First-principles data

When GaAs (gallium arsenide) (biaxially strained by -1.5% in the (001) plane) is calculated with MACE-MPA-0 (machine-learned potential), the min. optical phonon freq. at Γ (imag. as negative) is 250.6 1/cm.
When ordered Si$_{1.5}$Ge$_{1.5}$N$_{4}$ in No. 6 (biaxially strained by +0.75% in the (010) plane) is calculated with MACE-MPA-0+D3(BJ) (machine-learned potential), the E$_{strain}$ is 1.876 meV per atom and the mean in-plane normal stress in the tension-positive convention is 3.455 GPa.